Calculated properties

Formula & Symmetry & Case & Method & Remark & Result \\
\hline
ZnNiH3 & Pm-3m & - & PBEsol & - & formation energy 0.15 eV/atom \\
Cs2PdTe2 & Immm & - & PBEsol & - & hole mass (harmonic mean over directions) 0.616 m_e \\
Y2BiO2 & I4/mmm & +1.5% uniaxial strain along [100] & r2SCAN & doubtful: the k-mesh, or the interpolation on it, may be too coarse & density 6.864 g/cm³; shortest distance from Y to its first shell of neighbours 2.216 Å; mean transverse strain -0.566 % \\
TaRhNiCu & I-4m2 & - & PBEsol & - & volume 13.1 Å³/atom \\